Calculated properties

compound; case; method; calculated energy band gap [eV]; observed
LiNbO3-type magnesium titanate; -1% strain applied along the [11-20] axis; DFT (r2SCAN); 3.9; unstrained MgTiO3 (geikielite, R-3): band gap 3.7 eV